First-principles data

Compound	Space group	Theory	Net moment without the 4f moments of Sm and Er [μB per formula unit]
ErSm2CeN4	No. 10	r2SCAN	0.00